1. ScIn (P4/mmm): WC average DOS within approximately ±0.4 eV of the Fermi level 0.886 states/eV per atom
2. monoclinic CoVS3 (P21/m), (100) face, d_slab = 11.6 Å: r2SCAN+rVV10 (remark: doubtful: the average over energy may be far from the value at the Fermi level itself, and can even change the other way) average DOS within approximately ±0.2 eV of the Fermi level 0.605 states/eV per atom
3. Pd4Ag5 (C2/m), In substituting for Pd (next to 8 Ag and 4 Pd), 1 in 16: SG4 (remark: doubtful: it includes the strain energy of another functional's geometry) ΔE_sub -1.1 eV
4. ScAgGa (Immm), (100) surface, 4.5 Å film: r2SCAN+D3(BJ)-ATM workfunction 4.2 eV
5. triclinic SnGe13 (P1), Vac_Ge⁰ defect (site 2 of 13), Sn-rich case, periodic cell with 28 atoms: PET-OMat-S (machine-learned potential) formation enthalpy 2.3 eV
6. hexagonal ZrNi2Sn (P63/mmc), (10-10) face, d_slab = 3.7 Å: HSE computed Eg 0.0 eV; vs measured: bulk ZrNi2Sn (Heusler, Fm-3m): band gap = 0 eV (a metal, no gap)
7. triclinic Pd2Ag5 (P-1), Vac_Ag⁰ defect (next to 6 Ag and 6 Pd), Ag-rich case, periodic cell with 28 atoms: GGA-PBEsol formation enthalpy 1.4 eV
8. monoclinic Hf3VS4Se4 (Pm): HSE06+D3(BJ) average DOS within approximately ±0.4 eV of the Fermi level 0.192 states/eV per atom, DOS spin polarization near EF 49.58 %, largest on-site spin moment 1.629 Bohr magnetons
9. triclinic InGa7Te2Se6 (P1), Vac_Se⁰ defect (site 5 of 6), 32-atom simulation cell, with respect to the elemental phases: MS1 (remark: doubtful: it includes the strain energy of another functional's geometry) formation enthalpy 3.0 eV
10. hexagonal Ba4SrIn6 (P-6m2), Ga_In defect (10-fold site), substituted fraction x = 1/18: GGA-PBEsol ΔE_sub 0.0 eV
11. MoAs2 (Cmc21), (100) surface, 9.7 Å film: MS1 average DOS within approximately ±0.2 eV of the Fermi level 0.670 states/eV per atom
12. rhombohedral Pt4CuSe8 (R-3m), Pt_i⁰ defect, 26-atom simulation cell, with respect to the elemental phases: BEEF-vdW (remark: doubtful: it includes the strain energy of another functional's geometry) formation enthalpy 1.0 eV
13. cubic ZrCo4Pd (F-43m): HSE average DOS within approximately ±0.4 eV of the Fermi level 0.462 states/eV per atom, DOS spin polarization near EF -23.11 %, largest on-site spin moment 1.908 Bohr magnetons
14. monoclinic Mg2Pd2In3 (C2/m), (100) face, d_slab = 4.6 Å: r²SCAN (remark: doubtful) average DOS within approximately ±0.2 eV of the Fermi level 0.516 states/eV per atom
15. orthorhombic ordered Hf0.5Zr1.5N (Amm2): r²SCAN lattice parameter along the a axis 3.289 Å, lattice constant b 7.662 Å, c-axis lattice parameter 7.593 Å
16. orthorhombic Sc2ZrN3 (Immm), (001) face, d_slab = 9.5 Å: HSE12s computed Eg 0.0 eV
17. Hg2Zn3S4Se (Cm), (010) surface, 7.9 Å film: r2SCAN+D4 (remark: doubtful: it includes the strain energy of another functional's geometry) E_surf 0.5 J/m²
18. tetragonal LaPd2GaGe (P4/nmm): PBEsol+DMFT largest lasting magnetic moment of any d shell in the paramagnetic regime 0.021 Bohr magnetons, max. d-shell μ_inst 0.763 Bohr magnetons, effective mass enhancement 1.010
19. tetragonal RuAl2 (I4/mmm), (101) face, d_slab = 11.7 Å: HSE (remark: doubtful: the k-mesh, or the interpolation on it, may be too coarse) workfunction 4.2 eV
20. Cd6SSe2Te3 (C222), neutral F interstitial, 24-atom cell, from the pure elements: SevenNet-0 (machine-learned potential) formation enthalpy -2.6 eV
21. orthorhombic Au4Al (Cmmm): r2SCAN+SOC E_form -0.2 eV/atom
22. Ba3In2Ge2 (Immm): GGA-PBEsol bulk modulus B 34 GPa
23. monoclinic MgGaAlO4 (Cm): DD-RSH-CAM computed largest Eg near the Fermi energy 7.419 eV, computed energy gap between occupied and unoccupied states 7.419 eV
24. tetragonal CoPdZn6 (P4/mmm), Au_Pd defect, substituted fraction x = 1/4: GGA-PBEsol ΔE_sub 0.9 eV